DFT results

formula, space group, system, method, calculated band gap [eV], lab value
Ge2SnN4, I-42d, -, DFT (PBE), 0.81, -
rocksalt YN, #225, "(110) face, 15.6-Å-thick slab", vdW-DF-C09, 0.00, bulk YN (Fm-3m): band gap = 1.5 eV